* orthorhombic Y4Ni3Sn (Pmm2): r2SCAN states at the Fermi level 0.79 per eV per atom
* tetragonal Ag5Au (P4/mmm): r2SCAN states at the Fermi level 0.26 per eV per atom
* orthorhombic Y3SiN (Cmcm): r2SCAN states at the Fermi level 0.52 per eV per atom
* Ca2CuN (Cmcm): r2SCAN states at the Fermi level 0.12 per eV per atom